First-principles data

| Crystal | Space group | Method | Result |
|---|---|---|---|
| Cr2FeIr9 | P4/mmm | DFT (r2SCAN) | orbital-resolved DOS at EF for Cr 3d (eV⁻¹ per Cr atom) 0.71; orbital-resolved DOS at EF for Fe 3d (eV⁻¹ per Fe atom) 0.47; orbital-resolved DOS at EF for Ir 5d (eV⁻¹ per Ir atom) 0.71 |
| Al₃GeY₂ | Pmm2 | DFT (r2SCAN) | Im ε_inter at ħω = 3 eV 15; Im ε_inter at ħω = 5 eV 8.0 |
| Cu₂GaY₃ | P4/mmm | DFT (r2SCAN) | average QTAIM charge of Y 1.51 e; average QTAIM charge of Cu -1.50 e; average QTAIM charge of Ga -1.52 e |
| CsF₃Sn | Pnma | r2SCAN shifted to the HSE06 gap | energy at which direct absorption first reaches 1 per micrometre 4.77 eV; theoretical absorption onset energy minus bandgap 0.05 eV; energy at which direct absorption first reaches 10 per micrometre 4.83 eV; direct absorption coefficient at 589 nm 0.00 per μm; ideal solar cell efficiency for a 0.5 μm thick absorber with direct absorption only 0.0 % |